[DLPNO-CCSD(T)/CBS//B3LYP-D4 plus ωB97M-V/SMD solvation with no outer waters and a literature proton hydration energy] acid ionization [Sn(SO4)(H2O)3](aq) ⇌ H⁺(aq) + [Sn(SO4)(OH)(H2O)2]⁻(aq), ligand, in any protonation state: sulfate (remark: the same calculation in ωB97M-V/SMD missed its lab check; the method's mean absolute error on like measurements is 4.4 log units): acid ionization constant (pK_a) at 25 °C = 4.6
[ωB97M-V/SMD//B3LYP-D4 with 12 explicit outer waters plus a DLPNO-CCSD(T) correction found without them] the aqueous equilibrium [TeO(C2O4)(OH)3]⁻ + H2O ⇌ [TeO(C2O4)(OH)4]²⁻ + H⁺, ligand, in any protonation state: oxalate (remark: the same calculation in ωB97M-V/SMD missed its lab check; the method's mean absolute error on like measurements is 1.9 log units): acid ionization constant (pK_a) at 25 °C = 6.8
[LC-ωPBE-D3(BJ)/SMD//B3LYP-D4 with no outer waters and a literature proton hydration energy] ionization equilibrium [Ru(C10H12N2O8)(H2O)]⁻ ⇌ H⁺ + [Ru(C10H12N2O8)(OH)]²⁻ in water, ligand, in any protonation state: ethylenediaminetetraacetate (remark: the same calculation in ωB97M-V/SMD missed its lab check; the method's mean absolute error on like measurements is 4.1 log units): acid ionization constant (pK_a) at 25 °C = 11.9
[ωB97M-V/SMD//B3LYP-D4 with 12 explicit outer waters] the aqueous equilibrium [FeCl3(H2O)3] ⇌ [FeCl3(OH)(H2O)]⁻ + H2O + H⁺ (remark: this method missed its lab check; the method's mean absolute error on like measurements is 1.6 log units): acid ionization constant (pK_a) at 25 °C = 7.0, standard Gibbs energy of reaction (ΔrG°) at 25 °C = 40.0 kJ/mol
[ωB97M-V/C-PCM//B3LYP-D4 with no outer waters and a literature proton hydration energy] ionization equilibrium [Te(C6H5O7)(OH)4]⁻ ⇌ H⁺ + [TeO(C6H5O7)(OH)3]²⁻ in water, ligand, in any protonation state: citrate (remark: the same calculation in ωB97M-V/SMD missed its lab check): acid ionization constant (pK_a) at 25 °C = 2.8
[r2SCAN-D4/SMD//B3LYP-D4 with no outer waters and a literature proton hydration energy] acid ionization [Sn(C3H2O4)(OH)2(H2O)2](aq) ⇌ H⁺(aq) + [Sn(C3H2O4)(OH)3(H2O)]⁻(aq), ligand, in any protonation state: malonate (remark: the same calculation in ωB97M-V/SMD missed its lab check; the method's mean absolute error on like measurements is 4.0 log units): acid ionization constant (pK_a) at 25 °C = 0.1
[ωB97M-V/SMD//B3LYP-D4 with 12 explicit outer waters] acid ionization [Sn(C2O4)(OH)2(H2O)2](aq) ⇌ H⁺(aq) + [Sn(C2O4)(OH)3(H2O)]⁻(aq), ligand, in any protonation state: oxalate (remark: this method missed its lab check; the method's mean absolute error on like measurements is 1.6 log units): acid ionization constant (pK_a) at 25 °C = 0.8, standard Gibbs energy of reaction (ΔrG°) at 25 °C = 4.7 kJ/mol
[r2SCAN-D4/SMD//B3LYP-D4 with no outer waters and a literature proton hydration energy] acid ionization [Ta(C3H2O4)(C3H3O4)(OH)2(H2O)](aq) ⇌ H⁺(aq) + [Ta(C3H2O4)(C3H3O4)(OH)3]⁻(aq), ligand, in any protonation state: malonate (remark: the same calculation in ωB97M-V/SMD missed its lab check; the method's mean absolute error on like measurements is 4.0 log units): acid ionization constant (pK_a) at 25 °C = -5.1
[LC-ωPBE-D3(BJ)/SMD//B3LYP-D4 with no outer waters and a literature proton hydration energy] aqueous-phase deprotonation reaction [Sc(H3SiO4)(H2O)5]²⁺ → [Sc(H3SiO4)(OH)(H2O)4]⁺ + H⁺, ligand, in any protonation state: silicate (remark: the same calculation in ωB97M-V/SMD missed its lab check; the method's mean absolute error on like measurements is 4.1 log units; a structure keeps a stray imaginary mode): acid ionization constant (pK_a) at 25 °C = 4.9
[ωB97M-V/C-PCM//B3LYP-D4 with no outer waters and a literature proton hydration energy] the aqueous equilibrium [Co(C2H4NO2)(H2O)4]²⁺ ⇌ [Co(C2H4NO2)(OH)(H2O)3]⁺ + H⁺, ligand, in any protonation state: glycinate (remark: the same calculation in ωB97M-V/SMD missed its lab check): acid ionization constant (pK_a) at 25 °C = -5.8
[ωB97M-V/C-PCM//B3LYP-D4 with no outer waters and a literature proton hydration energy] acid dissociation [Fe(C2HO4)(H2O)4]⁺ ⇌ [Fe(C2O4)(H2O)4] + H⁺ in water, ligand, in any protonation state: oxalate (remark: the same calculation in ωB97M-V/SMD missed its lab check): acid ionization constant (pK_a) at 25 °C = 0.6
[ωB97M-V/SMD//B3LYP-D4 with 12 explicit outer waters] the aqueous equilibrium [TeO2(OH)(H2O)]⁻ ⇌ [TeO3]²⁻ + H2O + H⁺ (remark: this method missed its lab check; the method's mean absolute error on like measurements is 1.6 log units): acid ionization constant (pK_a) at 25 °C = 10.6, standard Gibbs energy of reaction (ΔrG°) at 25 °C = 60.2 kJ/mol
[DLPNO-CCSD(T)/CBS//B3LYP-D4 plus ωB97M-V/SMD solvation with no outer waters and a literature proton hydration energy] acid dissociation [Pd(C2H4NO2)(H2O)2]⁺ ⇌ [Pd(C2H4NO2)(OH)(H2O)] + H⁺ in water, ligand, in any protonation state: glycinate (remark: the same calculation in ωB97M-V/SMD missed its lab check; the method's mean absolute error on like measurements is 4.4 log units; a structure keeps a stray imaginary mode): acid ionization constant (pK_a) at 25 °C = 5.6
[PBE0-D3(BJ)/SMD//B3LYP-D4 with no outer waters and a literature proton hydration energy] the aqueous equilibrium [Ce(C2HO4)(H2O)7]²⁺ ⇌ [Ce(C2O4)(H2O)7]⁺ + H⁺, ligand, in any protonation state: oxalate (remark: the same calculation in ωB97M-V/SMD missed its lab check; the method's mean absolute error on like measurements is 4.1 log units): acid ionization constant (pK_a) at 25 °C = 0.2
[r2SCAN-D4/SMD//B3LYP-D4 with no outer waters and a literature proton hydration energy] aqueous deprotonation with ligand loss [Ru(C2HO4)(H2O)5]⁺ → [Ru(C2O4)(H2O)4] + H2O + H⁺, ligand, in any protonation state: oxalate (remark: the same calculation in ωB97M-V/SMD missed its lab check; the method's mean absolute error on like measurements is 4.0 log units): acid ionization constant (pK_a) at 25 °C = -0.6
[PBE0-D3(BJ)/SMD//B3LYP-D4 with 12 explicit outer waters] aqueous equilibrium [Ge(H3SiO4)2(OH)2] + 2 H2O ⇌ [Ge(H3SiO4)2(OH)3(H2O)]⁻ + H⁺, ligand, in any protonation state: silicate (remark: the same calculation in ωB97M-V/SMD missed its lab check; the method's mean absolute error on like measurements is 2.2 log units): acid ionization constant (pK_a) at 25 °C = 7.3
[r2SCAN-D4/SMD//B3LYP-D4 with no outer waters and a literature proton hydration energy] acid ionization [Pb(C3H2O4)(H2O)3](aq) ⇌ H⁺(aq) + [Pb(C3H2O4)(OH)(H2O)2]⁻(aq), ligand, in any protonation state: malonate (remark: the same calculation in ωB97M-V/SMD missed its lab check; the method's mean absolute error on like measurements is 4.0 log units): acid ionization constant (pK_a) at 25 °C = 11.2
[PBE0-D3(BJ)/SMD//B3LYP-D4 with 12 explicit outer waters] reaction [Zr(C2H3O2)(OH)(H2O)5]²⁺ + H2O = [Zr(C2H3O2)(OH)2(H2O)5]⁺ + H⁺ in water, ligand, in any protonation state: acetate (remark: the same calculation in ωB97M-V/SMD missed its lab check; the method's mean absolute error on like measurements is 2.2 log units): acid ionization constant (pK_a) at 25 °C = 3.5
[r2SCAN-D4/SMD//B3LYP-D4 with no outer waters and a literature proton hydration energy] the aqueous equilibrium [Ru(C2H7NO)2(H2O)2]³⁺ ⇌ [Ru(C2H6NO)(C2H7NO)(H2O)2]²⁺ + H⁺, ligand, in any protonation state: ethanolamine (remark: the same calculation in ωB97M-V/SMD missed its lab check; the method's mean absolute error on like measurements is 4.0 log units): acid ionization constant (pK_a) at 25 °C = -6.9
[r2SCAN-D4/SMD//B3LYP-D4 with 12 explicit outer waters] the aqueous equilibrium [Hf(C3H2O4)2(H2O)3] ⇌ [Hf(C3H2O4)2(OH)(H2O)2]⁻ + H⁺, ligand, in any protonation state: malonate (remark: the same calculation in ωB97M-V/SMD missed its lab check; the method's mean absolute error on like measurements is 2.6 log units): acid ionization constant (pK_a) at 25 °C = 3.8
[ωB97M-V/SMD//B3LYP-D4 with 12 explicit outer waters] the aqueous equilibrium [Sn(C3H2O4)(H2O)2] ⇌ [Sn(C3H2O4)(OH)]⁻ + H2O + H⁺, ligand, in any protonation state: malonate (remark: this method missed its lab check; the method's mean absolute error on like measurements is 1.6 log units): acid ionization constant (pK_a) at 25 °C = 6.1, standard Gibbs energy of reaction (ΔrG°) at 25 °C = 34.9 kJ/mol
[r2SCAN-D4/SMD//B3LYP-D4 with no outer waters and a literature proton hydration energy] aqueous-phase deprotonation reaction [Mn(C6H5N3)(H2O)5]²⁺ → [Mn(C6H4N3)(H2O)5]⁺ + H⁺, ligand, in any protonation state: benzotriazole (remark: the same calculation in ωB97M-V/SMD missed its lab check; the method's mean absolute error on like measurements is 4.0 log units; a structure keeps a stray imaginary mode): acid ionization constant (pK_a) at 25 °C = 5.2
[LC-ωPBE-D3(BJ)/SMD//B3LYP-D4 with no outer waters and a literature proton hydration energy] reaction [GaF3(H2O)3](aq) ⇌ [GaF3(OH)(H2O)]⁻(aq) + H2O + H⁺(aq) (remark: the same calculation in ωB97M-V/SMD missed its lab check; the method's mean absolute error on like measurements is 4.1 log units): acid ionization constant (pK_a) at 25 °C = 3.5
[r2SCAN-D4/SMD//B3LYP-D4 with no outer waters and a literature proton hydration energy] aqueous deprotonation with ligand loss [Mn(C4H5O6)(H2O)4]⁺ → [Mn(C4H4O6)(H2O)3] + H2O + H⁺, ligand, in any protonation state: L-tartrate (remark: the same calculation in ωB97M-V/SMD missed its lab check; the method's mean absolute error on like measurements is 4.0 log units): acid ionization constant (pK_a) at 25 °C = 0.1